{"formula": "ordered PdTe0.5Se1.5", "sg": "No. 4", "case": "-2.25% biaxial strain in the (010) plane, other dimensions held", "xc": "MS2", "average DOS within approximately ±0.4 eV of the Fermi level [states/eV per atom]": 0.537}
{"formula": "ZrTaNb4N6", "sg": "P3m1", "case": "-1.5% biaxial strain in the (0001) plane", "xc": "PBE", "average DOS within approximately ±0.4 eV of the Fermi level [states/eV per atom]": 0.234}
{"formula": "LiSrLaNb3O9", "sg": "No. 156", "xc": "PBEsol", "average DOS within approximately ±0.4 eV of the Fermi level [states/eV per atom]": 0.257}
{"formula": "Co3NiSi8", "sg": "No. 65", "xc": "PBEsol", "average DOS within approximately ±0.4 eV of the Fermi level [states/eV per atom]": 0.258}
{"formula": "Y2CuGa8", "sg": "No. 123", "xc": "PBEsol", "average DOS within approximately ±0.4 eV of the Fermi level [states/eV per atom]": 0.375}
{"formula": "Ir2CoNi5Si8", "sg": "No. 6", "case": "at 3 GPa", "xc": "vdW-DF-cx", "average DOS within approximately ±0.4 eV of the Fermi level [states/eV per atom]": 0.318}
{"formula": "Co3S4", "sg": "Fd-3m", "case": "+2.25% biaxial strain in the (001) plane", "xc": "PBEsol", "average DOS within approximately ±0.4 eV of the Fermi level [states/eV per atom]": 0.618, "E_strain [meV atom⁻¹]": 9.059, "mean in-plane stress σ_∥ (positive = tensile) [GPa]": 4.580}
{"formula": "Au2HgSn", "sg": "No. 187", "xc": "r2SCAN", "average DOS within approximately ±0.4 eV of the Fermi level [states/eV per atom]": 0.333}